Task: estimate the G0W0 with the Bethe-Salpeter equation (from r2SCAN) result for Bi3O6Sc [No. 148].
Answer: lowest direct excitonic transition energy from G₀W₀ and the Bethe–Salpeter equation 3.61 eV and computed binding energy of the exciton associated with the optical gap 0.35 eV

Q: What does G0W0 with the Wannier-Mott model (from r2SCAN) give for CuAu-ordered Ga2AsP [P-4m2]?
A: The lowest direct excitonic transition energy from G₀W₀ and the Bethe–Salpeter equation is 2.07 eV.

Task: estimate the G0W0 with the Bethe-Salpeter equation (from r2SCAN) result for monoclinic AlNbO4 [C2/m].
Answer: lowest direct excitonic transition energy from G₀W₀ and the Bethe–Salpeter equation 4.91 eV and computed binding energy of the exciton associated with the optical gap 1.24 eV

Q: What does G0W0 with the Bethe-Salpeter equation (from r2SCAN) give for FNb2NdO6 [No. 74] (remark: 4f levels left out)?
A: The lowest direct excitonic transition energy from G₀W₀ and the Bethe–Salpeter equation is 3.75 eV and the computed binding energy of the exciton associated with the optical gap is 0.63 eV.

Task: estimate the G0W0 with the Bethe-Salpeter equation (from r2SCAN) result for K2P2Sn [No. 72].
Answer: lowest direct excitonic transition energy from G₀W₀ and the Bethe–Salpeter equation 2.13 eV and computed binding energy of the exciton associated with the optical gap 0.56 eV

Task: estimate the G0W0 with the Bethe-Salpeter equation (from r2SCAN) result for Ta3O6N [Cm].
Answer: lowest direct excitonic transition energy from G₀W₀ and the Bethe–Salpeter equation 3.60 eV and computed binding energy of the exciton associated with the optical gap 0.38 eV

Task: estimate the G0W0 with the Bethe-Salpeter equation (from r2SCAN) result for Cl6Cs2S [No. 225].
Answer: lowest direct excitonic transition energy from G₀W₀ and the Bethe–Salpeter equation 3.46 eV and computed binding energy of the exciton associated with the optical gap 0.73 eV

Q: What does G0W0 with the Bethe-Salpeter equation (from r2SCAN) give for InS6Sc3 [No. 146]?
A: The lowest direct excitonic transition energy from G₀W₀ and the Bethe–Salpeter equation is 2.93 eV and the computed binding energy of the exciton associated with the optical gap is 0.21 eV.

Task: estimate the G0W0 with the Bethe-Salpeter equation (from r2SCAN) result for orthorhombic Mo2O8Zr.
Answer: lowest direct excitonic transition energy from G₀W₀ and the Bethe–Salpeter equation 4.16 eV and computed binding energy of the exciton associated with the optical gap 1.42 eV

Q: What does G0W0 with the Bethe-Salpeter equation (from r2SCAN) give for InAlS3 [P61]?
A: The lowest direct excitonic transition energy from G₀W₀ and the Bethe–Salpeter equation is 3.66 eV and the computed binding energy of the exciton associated with the optical gap is 0.33 eV.

Task: estimate the G0W0 with the Bethe-Salpeter equation (from r2SCAN) result for V2O5 [Pnma].
Answer: lowest direct excitonic transition energy from G₀W₀ and the Bethe–Salpeter equation 2.63 eV and computed binding energy of the exciton associated with the optical gap 1.21 eV